DFT results

| crystal | system | theory | remark | segregation energy from the same sort of site in bulk RuAl (negative if bound) (most stable site) [eV] |
|---|---|---|---|---|
| P_Ru substitution at the Σ3 (111)[1-10] STGB in CsCl-type RuAl | solute concentration per unit boundary area: 1.62 nm⁻² | RPBE | not checked against measurements | -1.64 |